First-principles data

According to r2SCAN+rVV10//rev-vdW-DF2, an adlayer of C2H4 on Ir(100) (1.19 nm² cell) has an average chemisorption or physisorption energy per adsorbate at 5.9 per nm², negative if bound of -1.65 eV and an average chemisorption or physisorption energy per adsorbate at 6.7 per nm², negative if bound of -1.57 eV.

According to optB88-vdW//rev-vdW-DF2, an adlayer of vtms on Al/Cu-terminated θ-CuAl2(101) (1.41 nm² cell, vtms: vinyltrimethylsilane, SiC5H12) (remark: not checked against measurements; the surface itself rearranges; a forced packing, past saturation) has an average chemisorption or physisorption energy per adsorbate at 4.3 per nm², negative if bound of -0.12 eV.

According to rev-vdW-DF2, a layer of adsorbed NO on Al-terminated D0₂₃-ZrAl3(110) (simulation cell of 1.47 nm² in the surface plane) (remark: not checked against measurements; the surface itself rearranges) has an average chemisorption or physisorption energy per adsorbate at 8.2 per nm², negative if bound of -2.59 eV.